SnAlPd [#216] by r2SCAN meta-GGA → E<sub>form</sub> -0.49 eV per atom
TiCrCs<sub>2</sub>Cl<sub>6</sub> [#12] by r2SCAN meta-GGA → theoretical density 3.38 g/cm^3, decomposition energy (negative if stable) 25 meV atom⁻¹, cohesive energy E<sub>c</sub> 3.68 eV per atom
LuPt2Sb [P63/mmc, hexagonal] by DFT (PBE) → theoretical density 14.10 g/cm^3, decomposition energy (negative if stable) 106 meV atom⁻¹, cohesive energy E<sub>c</sub> 5.38 eV per atom, N(E<sub>F</sub>) 0.66 per eV per atom
Mn<sub>5</sub>MgTe<sub>8</sub> [#164] by HSE06 hybrid DFT → E<sub>form</sub> -0.59 eV per atom
KF<sub>3</sub> [#62] by r2SCAN+rVV10 → bulk elastic modulus 28 GPa
CuMnBaAs<sub>2</sub> [#129] by r2SCAN meta-GGA → average volume per atom 22.2 A^3/atom
CoHfP [#62] by DFT (PBE) → total magnetic moment per atom 0.00 μB/atom
Rb2WTcO6 [Fm-3m, cubic] by r2SCAN+U → E<sub>form</sub> -2.03 eV per atom
Mn<sub>2</sub>S<sub>6</sub>O<sub>21</sub> [#146], transition: Curie by r2SCAN fit to orders → mean-field Curie temperature from energy mapping 39 K, θ<sub>CW</sub> (fit to energies of magnetic configurations) 35 K, magnon band width W<sub>mag</sub> (fit to spin configurations) 11 meV, spin stiffness D (fit to magnetic orderings) 30 meV Å²
AlB<sub>3</sub>O<sub>6</sub> [#14] by r2SCAN+rVV10 → average volume per atom 9.1 A^3/atom
cubic PbRbCl<sub>3</sub> by r2SCAN+rVV10 → theoretical density 3.75 g/cm^3, decomposition energy (negative if stable) 87 meV atom⁻¹, cohesive energy E<sub>c</sub> 3.30 eV per atom
AlNiO<sub>2</sub> [#194], spin-unpolarized by r2SCAN meta-GGA → E<sub>form</sub> -2.22 eV per atom
LiAg [P-6m2] by r2SCAN meta-GGA → total magnetic moment per atom 0.00 μB/atom
MgBe2H6 [P1] by r2SCAN meta-GGA → total magnetic moment per atom 0.00 μB/atom
Fe<sub>2</sub>KRbO<sub>4</sub> [#216] by r2SCAN meta-GGA → theoretical density 3.35 g/cm^3, decomposition energy (negative if stable) 110 meV atom⁻¹, cohesive energy E<sub>c</sub> 4.47 eV per atom
KBaAs [P4/nmm] by DD-RSH-CAM with spin-orbit coupling → theoretical DD-RSH-CAM minimum direct gap minus fundamental gap 0.00 eV